Simulation summary

Q: What does r2SCAN give for the (001) surface of Ag4Cu in P4/nmm (19.1 Å film)?
A: The surface energy is 1.00 J/m2.

Q: What does HISS give for the (010) surface of YO2 in C2/m (7.4 Å film) (remark: doubtful: it includes the strain energy of another functional's geometry)?
A: The surface energy is 1.48 J/m2.

Task: estimate the r2SCAN result for the (110) face of tetragonal Co₂NiRh in #99 (5.4 Å film).
Answer: surface energy 2.37 J/m2

Q: What does r2SCAN give for the (10-10) face of trigonal CoCu₄Pt in #164 (6.7 Å film)?
A: The surface energy is 1.82 J/m2.

Q: What does r2SCAN give for the (100) face of orthorhombic CuK₂S₄V in #70 (5.3 Å film)?
A: The surface energy is 0.87 J/m2.

Task: estimate the optPBE-vdW result for the (11-20) face of hexagonal Ca₂Mg₆Y in #191 (13.6 Å film) (remark: doubtful: it includes the strain energy of another functional's geometry).
Answer: surface energy 0.83 J/m2

Task: estimate the PBEsol result for the (100) face of tetragonal AgIn₅Sb in #107 (4.9 Å film) (remark: doubtful: the cell's symmetry or starting geometry may have kept it from a lower structure).
Answer: surface energy 0.52 J/m2

Q: What does r2SCAN give for the (100) face of tetragonal Au₂In₂La in #139 (4.4 Å film)?
A: The surface energy is 0.92 J/m2.

Task: estimate the PET-OMat-S (machine-learned potential) result for the (11-20) face of rhombohedral Ir₃Sn₂Ti₂ in #160 (6.6 Å film).
Answer: surface energy 1.38 J/m2

Q: What does PBEsol+D3(BJ) give for the (11-20) face of rhombohedral SSe₃TeZn₅ in #160 (4.0 Å film) (remark: doubtful: it includes the strain energy of another functional's geometry)?
A: The surface energy is 0.59 J/m2.

Task: estimate the PBEsol result for the (110) face of cubic MgPdPtZr in #216 (6.9 Å film).
Answer: surface energy 1.48 J/m2

Task: estimate the r²SCAN+SOC result for the (100) face of monoclinic AgCl₆InK in #5 (6.9 Å film) (remark: doubtful: it includes the strain energy of another functional's geometry).
Answer: surface energy 0.15 J/m2

Task: estimate the TM result for the (110) face of orthorhombic NiPt₃RhW in #63 (8.1 Å film) (remark: doubtful: it includes the strain energy of another functional's geometry).
Answer: surface energy 2.80 J/m2

Task: estimate the HSE06 result for the (010) face of monoclinic BiCuMnSe₃ in #11 (5.9 Å film) (remark: not the ground state; doubtful: it includes the strain energy of another functional's geometry).
Answer: surface energy 0.54 J/m2

Q: What does PBEsol give for the (101) face of tetragonal Ru₄Ta₅W in #123 (9.4 Å film)?
A: The surface energy is 3.12 J/m2.

Task: estimate the r2SCAN result for the (001) face of orthorhombic Au₅Cu₆Zn in #71 (11.8 Å film).
Answer: surface energy 1.25 J/m2

Task: estimate the r²SCAN+rVV10 result for the (100) surface of Sc4RuCo in I422 (12.5 Å film).
Answer: surface energy 1.41 J/m2

Q: What does SCAN+rVV10 give for the (010) face of monoclinic ordered Mg₀.₅Hg₀.₅S in #8 (8.2 Å film) (remark: doubtful: it includes the strain energy of another functional's geometry)?
A: The surface energy is 0.52 J/m2.

Task: estimate the PET-OMAD-S (machine-learned potential) result for the (100) surface of TiCu3 in Pmmn (4.3 Å film).
Answer: surface energy 1.79 J/m2

Q: What does LDA give for the (010) surface of La4N2O3 in C2/m (7.3 Å film) (remark: doubtful: it includes the strain energy of another functional's geometry)?
A: The surface energy is 1.08 J/m2.

Q: What does r2SCAN give for the (100) face of tetragonal CuNbPtRh in #119 (5.9 Å film)?
A: The surface energy is 2.68 J/m2.

Task: estimate the LDA result for the (001) face of cubic V in #223 (4.1 Å film) (remark: doubtful: it includes the strain energy of another functional's geometry).
Answer: surface energy 3.03 J/m2
Experiment gives V (bcc, Im-3m) a mean surface energy of 2.5 J/m².

Task: estimate the PBEsol result for the (010) surface of BaCu2Se2 in Pnma (8.3 Å film).
Answer: surface energy 0.59 J/m2

Task: estimate the HSE06 result for the (100) surface of Y2ZrCo2 in Immm (7.5 Å film) (remark: doubtful: it includes the strain energy of another functional's geometry).
Answer: surface energy 1.26 J/m2

Task: estimate the HSE06 result for the (10-10) face of rhombohedral Ni₃Pt in #166 (6.0 Å film) (remark: doubtful: it includes the strain energy of another functional's geometry).
Answer: surface energy 1.77 J/m2

Task: estimate the PBEsol result for the (100) face of tetragonal Co₂Ge₂Y in #139 (7.8 Å film).
Answer: surface energy 2.00 J/m2

Task: estimate the HSE12 result for the (010) face of orthorhombic BeTe₂Zn in #33 (4.1 Å film) (remark: doubtful: it includes the strain energy of another functional's geometry).
Answer: surface energy 0.25 J/m2

Q: What does SCAN+rVV10 give for the (010) face of orthorhombic Ag₅Cu₄ in #42 (17.6 Å film) (remark: doubtful: it includes the strain energy of another functional's geometry)?
A: The surface energy is 1.33 J/m2.

Q: What does r²SCAN+rVV10 give for the (100) surface of MgNiP in P4/nmm (5.6 Å film)?
A: The surface energy is 1.38 J/m2.

Task: estimate the TPSS result for the (010) face of orthorhombic Al₃As₂P in #36 (10.3 Å film) (remark: doubtful: it includes the strain energy of another functional's geometry).
Answer: surface energy 0.70 J/m2

Q: What does PBEsol give for the (10-10) face of hexagonal Cu₃Ga₂Mg in #194 (3.6 Å film)?
A: The surface energy is 1.39 J/m2.

Q: What does r2SCAN give for the (10-10) face of hexagonal CaCu₂Ge in #194 (10.7 Å film)?
A: The surface energy is 1.31 J/m2.